{"compound": "ErCuO2", "space_group": "P6_3/mmc", "method": "r2SCAN", "V/N [Å³ per atom]": 15}
{"compound": "MnCo2Rh6", "space_group": "P-31m", "method": "r2SCAN", "V/N [Å³ per atom]": 13}
{"compound": "Ca2MgMoO6", "space_group": "P21/c", "method": "PBEsol", "V/N [Å³ per atom]": 11}
{"compound": "HfTa2P", "space_group": "Cmcm", "method": "r2SCAN", "V/N [Å³ per atom]": 17}